DFT results

Calculations on MgAg4 (P21/m) with r²SCAN+rVV10 yield a total magnetic moment per atom of 0.0 μB per atom.
Calculations on AlP2Sc (P3m1, #156) with r²SCAN+rVV10 yield an E_form of -1.1 eV per atom.
With r²SCANh, we obtain for AgAlBe2S4 (Pc, #7) an E_form of -1.1 eV per atom.
Calculations on the MoO7Pt2 (001) surface (P21/c, #14) with r2SCAN meta-GGA (remark: may be polar) yield a γ_surf of 1.9 J/m2.
Calculations on AsCoGeRuV2 (P21/m, #11) with r2SCAN meta-GGA yield a max. atomic moment of 1.75 μB, a net magnetization of 0.00 T, an absolute value of the spin polarization at EF of 0.00 % and an energy gain of the FM state over the most stable alternative spin configuration of -87 meV per magnetic atom.
With r2SCAN meta-GGA, we obtain for C8CrTi7 (Fm-3m, #225) a volume of 10 Å^3/atom.
With r2SCAN meta-GGA, we obtain for CaMnHf2Se6 (Fdd2) a volumetric mass density of 5.99 g cm⁻³, a ΔE vs. competing phases of 59 meV atom⁻¹ and an atomisation energy per atom of 4.85 eV per atom.
Calculations on SrZrO3 (R-3) with r2SCAN meta-GGA yield an ε_elec from r2SCAN of 3.75.
With r2SCAN meta-GGA, we obtain for the Fe4Ir9Rh3 (100) surface (Pm-3m, #221) a γ_surf of 2.8 J/m2.
Calculations on GdMoO5 (P21/c, #14) with HSE06 hybrid DFT yield a calculated smallest direct gap of 3.88 eV and a calculated Eg^SOC of 3.76 eV.
Calculations on Ag2Cd3Hg4Pd4S4 (P-4m2, #115) with r²SCAN+rVV10 yield a volumetric mass density of 9.19 g cm⁻³, an atomisation energy per atom of 2.83 eV per atom and a N(EF) of 0.269 per eV per atom.
Calculations on FeIrNd2O6 (P21/c, #14) with r2SCAN meta-GGA (remark: 4f levels left out) yield a calculated bandgap of 0.8 eV.
Calculations on Mg2S5V3 (P-3m1, #164) with r2SCAN meta-GGA yield an incompressibility of 91 GPa.
Calculations on AlFe2Pt5 (Cmmm, #65) with r2SCAN meta-GGA yield a calculated bandgap of 0.0 eV.
Calculations on the Al4Co4Pd6SbSc5 (310) surface (I-4, #82) with r2SCAN meta-GGA yield a γ_surf of 1.6 J/m2.
With r2SCAN meta-GGA, we obtain for Cu2BeO4 (Fd-3m) a volume of 9 Å^3/atom.
Calculations on Fe23O32 (Cm, #8) with r²SCAN+U yield a max. atomic moment of 3.94 μB, a net magnetization of 0.77 T and an energy gain of the FM state over the most stable alternative spin configuration of -187 meV per magnetic atom.
Calculations on Al7Cu25 (Fm-3m, #225) with r2SCAN meta-GGA yield an E_form of -0.2 eV per atom.
With RPBE against the same structure relaxed again, we obtain for tetragonal ZrOS (P4/nmm) (compare: structure) a RPBE energy relative to the lower-energy structure reported for its trial of 67 meV atom⁻¹.
With r2SCAN meta-GGA, we obtain for CCaTi (Cmme, #67) a total magnetic moment per atom of 0.0 μB per atom.
In experiments on CuFe2O4 (inverse spinel), the saturation moment per atom is 0.186 μB (0 K). Calculations on copper ferrite (CuFe2O4) (P-1, #2) with r²SCAN+U yield a total magnetic moment per atom of 0.0 μB per atom.
With r2SCAN meta-GGA, we obtain for Ba6Ni3O10 (Immm) a volume of 16 Å^3/atom.
Calculations on CdI4Sr (Cmcm, #63) with r²SCAN+rVV10 yield a shear modulus G of 5 GPa and a Young's modulus of 13 GPa.
Calculations on ZrV2S5 (C2/m) with r²SCAN+rVV10 (remark: the magnetic order is undecided) yield a max. atomic moment of 1.70 μB, a net magnetization of 0.32 T, an absolute value of the spin polarization at EF of 80 % and an energy gain of the FM state over the most stable alternative spin configuration of 3 meV per magnetic atom.
With r²SCAN with spin-orbit coupling, self-consistent, we obtain for CFe6 (P-3m1, #164) a self-consistent r2SCAN magnetocrystalline anisotropy constant K of 1.97 MJ/m³ and a magnetocrystalline anisotropy energy (MAE) per magnetic atom from self-consistent r²SCAN calculations of 0.159 meV.
Calculations on As4Hf3La (P-6m2, #187) with r²SCAN+rVV10 yield a volume of 22 Å^3/atom.
Calculations on Fe8Sc4V2Zr (I41/a, #88) with r2SCAN meta-GGA yield a volumetric mass density of 5.93 g cm⁻³, a ΔE vs. competing phases of 7 meV atom⁻¹, an atomisation energy per atom of 4.72 eV per atom and a N(EF) of 0.55 per eV per atom.
Calculations on MnRhSi (P-62m, #189) with r2SCAN meta-GGA yield a volumetric mass density of 7.45 g cm⁻³, an atomisation energy per atom of 5.17 eV per atom and a N(EF) of 0.25 per eV per atom.
Calculations on the Hf3P4Pd4 (100) surface (Pm, #6) with r2SCAN meta-GGA yield a γ_surf of 1.5 J/m2.
When K3SiTe3 (C2/m) is measured, the density is 3.36 g/cm³ (monoclinic, directly measured). With r2SCAN meta-GGA, we obtain for K3SiTe3 (C2/m, #12) a volumetric mass density of 3.32 g cm⁻³, a ΔE vs. competing phases of -84 meV atom⁻¹ and an atomisation energy per atom of 2.99 eV per atom.
Calculations on Co17Ge4La2MnSi4 (Fmmm, #69) (double counting: fixed, bands: pbesol, kelvin: 600) with PBEsol+DMFT at 600 K with a fixed double counting, paramagnetic yield an energy gap from paramagnetic DMFT of 0.0 eV, a long-time local moment from DMFT of 2.13 μB and a DMFT local moment μ_loc (instantaneous) of 2.75 μB.
With r2SCAN meta-GGA, we obtain for Ge5Nb3 (I4/mcm, #140) a volume of 17 Å^3/atom.